Lu5N8TiZr2 in C2/m; DFT (PBEsol); bulk modulus: 219 GPa
(-1 1 2) As3Ba2GaGeMn3 surface in P1; r2SCAN meta-GGA; surface energy: 0.59 J/m²
O8Sn3Ti in Immm; HSE06 hybrid DFT; lattice thermal conductivity along a at 300 K by the Boltzmann equation in HSE06: 25.98 W/(m K); lattice thermal conductivity along b at 300 K by the Boltzmann equation in HSE06: 19.59 W/(m K); lattice thermal conductivity along c at 300 K by the Boltzmann equation in HSE06: 17.27 W/(m K); free path beyond which half of the heat is carried at 300 K by the Boltzmann equation in HSE06: 52.3 nm; mean lattice thermal conductivity with one isotope of each element at 300 K by the Boltzmann equation in HSE06: 21.46 W/(m K); share of the heat-carrying phonons' scattering that is by four-phonon collisions at 300 K by the Boltzmann equation in HSE06: 3.9 %
AsBaHgK in F-43m; HSE06 hybrid DFT; calculated band gap: 1.11 eV
hexagonal antiperovskite Ba3BiN, temperature: 900, bands: hse06, carriers: holes, doping: 19; perturbation theory (r²SCAN); electronic permittivity, as AMSET was given it: 9.6
Be3CoSe4 in P-43m, temperature: 300; Boltzmann equation in the hybrid HSE06; mean width of the phonons, as a share of their frequency, at 300 K by the Boltzmann equation in HSE06: 0.37 %; share of the lattice thermal conductivity that is tunnelling between modes at 300 K by the Boltzmann equation in HSE06: 0.56 %
LiNdSeTe5 in P21/m; r2SCAN meta-GGA; spin polarisation of the current, negative for the minority spin: 0.00 %; lowest plasma frequency of any direction: 0.17 eV; highest plasma frequency of any direction: 8.82 eV; resistivity times mean free path: 14.6 10⁻¹⁶ Ω m²; resistivity times mean free path, along the best axis: 9.5 10⁻¹⁶ Ω m²; root-mean-square Fermi velocity: 14.09 10⁵ m/s
O10Sn3Zn4 in Pmn21; a fit to the RPA's screening (on r²SCAN's bands); inverse range of the screening: 1.40 Å⁻¹
BaGaMgNaS4 in I-4; r2SCAN meta-GGA; hydrostatic piezoelectric coefficient: 0.0 pC/N; largest piezoelectric shear coefficient: 53.4 pC/N; largest coupling of a shear thickness vibration: 13.8 %
schafarzikite-type O4Sb2Zn; HSE06 hybrid DFT; calculated band gap: 3.65 eV
tetragonal H2Mg, carriers: electrons; PBEsol, with HSE06's band energies; acoustic phonons' share of the electrons' resistance, to the nearest 5%: 55 %; electrons' density-of-states mass on HSE06's bands: 1.24 mₑ
Ga3H2Li2N3 in R3m; HSE06 hybrid DFT; calculated least direct gap: 3.48 eV; density: 4.17 g/cm³; energy above competing phases: 51 meV/atom
(2-1-13) N3NbTa surface in R-3; r2SCAN meta-GGA; work function: 3.73 eV
RuSi4V11 in I-42m; r2SCAN meta-GGA; formation energy: -0.58 eV per atom
IrPS in Pmn21; r2SCAN meta-GGA; formation energy: -0.85 eV per atom
Ti2Nb2O9 in Pmmn; r2SCAN meta-GGA; net magnetic moment: 0.00 μB per atom
molybdenite (MoS2) in P63/mmc; TASK; calculated excess of the least direct gap over the band gap in TASK: 0.70 eV
Mg7MnO6(AsO4)2 in P3; r²SCAN+U+rVV10; formation energy: -2.44 eV per atom
CoRu3Sb9Te3 in R-3, (3-1-24) surface, no spin; r2SCAN meta-GGA; surface energy: 0.93 J/m²
BaCdTe2 in I-42d; r2SCAN meta-GGA; volume: 38.2 Å³ per atom
ClOSb in P21/c; r²SCAN+rVV10; density: 4.79 g/cm³; energy above competing phases: 15 meV/atom; cohesive energy: 3.64 eV/atom
ZnAlAsSe in R3m; r²SCAN+rVV10; formation energy: -0.71 eV per atom
Mo3V2 in R-3m; r2SCAN meta-GGA; density: 8.86 g/cm³; energy above competing phases: -4 meV/atom; cohesive energy: 5.38 eV/atom; states at Fermi level: 0.57 per eV per atom
CaGe5P6Se18 in P1; HSE06, on the structure from r²SCAN+rVV10, of the electrons alone, at long wavelengths; birefringence in HSE06: 0.241; refractive index in HSE06: 2.790